DFT results

ZrTiGe2 (Pmmn) | DFT-PBEsol | formation energy: -0.6 eV per atom
Na5NiF8 (C2/m, no. 12) | PBE+U | formation energy: -2.7 eV per atom
Mg3S2Se (Immm, no. 71) | DFT-PBEsol | formation energy: -1.4 eV per atom
GeSi4C5 (P3m1) | PET-MAD-S 1.6 (machine-learned potential) | formation energy: -0.2 eV per atom